First-principles data

Y6ScInN8 in P2/m, -1% biaxial strain parallel to (100) by PBEsol -> E_strain 3.315 meV per atom, mean in-plane stress σ∥ (positive = tensile) -3.822 GPa
gold trichloride (AuCl3) in P21/c, +2.25% biaxial strain parallel to (001) by PET-MAD-S 1.6+D3(BJ) (machine-learned potential) -> E_strain 1.201 meV per atom, mean in-plane stress σ∥ (positive = tensile) 0.297 GPa
Nb2V3Mo in R-3m, -1% biaxial strain parallel to (0001) by r2SCAN+SOC -> E_strain 2.816 meV per atom, mean in-plane stress σ∥ (positive = tensile) -2.903 GPa
YFeGa in P4/nmm, +2% biaxial strain parallel to (110) by PET-OMAD-S (machine-learned potential) -> E_strain 6.858 meV per atom, mean in-plane stress σ∥ (positive = tensile) 2.960 GPa
hcp nickel, -1% biaxial strain parallel to (10-10) by MEAM (force field) -> E_strain 2.539 meV per atom, mean in-plane stress σ∥ (positive = tensile) -3.781 GPa
MgZnGa2Al2O8 in Imm2, -1.5% biaxial strain in (001), no Poisson relaxation by SevenNet-l3i5 (machine-learned potential) -> E_strain 5.695 meV per atom, mean in-plane stress σ∥ (positive = tensile) -6.126 GPa
Ag4Zn2SnSiO8 in P1, -2.4% biaxial strain in (100), no Poisson relaxation by PBEsol -> E_strain 12.71 meV per atom, mean in-plane stress σ∥ (positive = tensile) -6.150 GPa
In3GaAs2Sb2 in Pmm2, +1% uniaxial deformation along [010], cell otherwise fixed by r²SCAN -> E_strain 0.887 meV per atom, axial stress under uniaxial loading (tensile positive) 0.950 GPa
NpPd2Si2 in I4/mmm, +3.6% biaxial strain in the (110) plane, other dimensions held by CHGNet 0.3.0 (machine-learned potential) (remark: not the ground state) -> E_strain 33.94 meV per atom, mean in-plane stress σ∥ (positive = tensile) 8.550 GPa
In3Ga5Sb5As3 in Pmm2, +1.5% biaxial strain in the (100) plane by PET-MAD-S 1.6 (machine-learned potential) -> E_strain 3.993 meV per atom, mean in-plane stress σ∥ (positive = tensile) 1.488 GPa
Hg3TeSe2 in Cmc21, uniaxially strained by -1% along [001] by Stillinger-Weber (force field) -> E_strain 0.499 meV per atom, axial stress under uniaxial loading (tensile positive) -0.539 GPa
SiGe3 in P3m1, -1.5% biaxial strain parallel to (0001) by PBEsol -> E_strain 6.218 meV per atom, mean in-plane stress σ∥ (positive = tensile) -2.969 GPa